ωB97M-V/SMD//B3LYP-D4 run on cleavage of the Si–O bond of Si(CH3)2(OH)–OSi(OH)3, a molecular model of a low-κ organosilicate dielectric, by HF together with H3PO4 in water, 3 further explicit waters, etchant at 1 mol/L, its parts already together, an alternative to the lowest path found, associative path (remark: this method missed its lab check) finished: ΔG‡ at 25 °C (maximum rise in G from the reactants or any prior minimum) = 82.6 kJ mol⁻¹